First-principles data

## Ba₂TlTaO₆ in Fm3̄m, No. 225
HSE results
ΔE_f: -2.48 eV per atom

## ZrTiC in P6̄2m, No. 189
r²SCAN results
ρ: 6.276 g cm⁻³
average nearest-neighbor distance ⟨d_NN⟩: 2.424 angstrom
lattice constant a: 6.422 angstrom
c-axis length: 3.357 angstrom
mean distance between the titanium site and the 12 closest atoms: 2.658 angstrom

## GaAlSb2 in R3m
HSE results
theoretical band-gap energy: 0.97 eV

## LiVO₃ in Cm, No. 8
BEEF-vdW results
ΔE_f: -2.41 eV per atom

## MgCu₄Tl in F4̄3m, No. 216
rVV10 results
volume: 15.5 Å³ per atom

## TaW5Nb2 in I4/mmm
DFT-LDA results
volume: 16.0 Å³ per atom

## delafossite PdCoO₂, +2.4% equibiaxial strain in (0001), other strain components zero
PET-MAD-S 1.6 (machine-learned potential) results
strain energy: 17.22 meV atom⁻¹
average of the two in-plane principal stresses (tension taken as positive): 10.63 GPa

## Ag₃TiAl₄ in P4/mmm, No. 123, fixed Ag₃CoAl₄ cell
optB86b-vdW+SOC results
near-Fermi-level density of states (DOS, window half-width ≈ 0.2 eV): 0.310 states/eV per atom

## Al₇P₂Sb₅ in R3m, No. 160, fixed Ga₇P₂Sb₅ cell
HSE results
theoretical direct gap E_g,dir: 0.957 eV

## YCu₂Pb in Fm3̄m, No. 225
GGA-PBEsol results
volume: 18.4 Å³ per atom

## LuAg₂ in I4/mmm, No. 139
r²SCAN results
near-Fermi-level density of states (DOS, window half-width ≈ 0.2 eV): 0.325 states/eV per atom
⟨v_F⟩: 6.955 10⁵ m/s
direction-averaged Drude plasma frequency: 5.025 eV
ħω_p,ab: 5.146 eV
free-carrier plasma energy in the c direction: 4.775 eV
mean ρ_0 × λ over crystal directions: 16.03 10⁻¹⁶ Ω m²

## Cu₃AsS₄ in P4̄3m, No. 215
DFT-LDA results
lowest zone-center optical phonon frequency (negative if imaginary): 79.46 cm^-1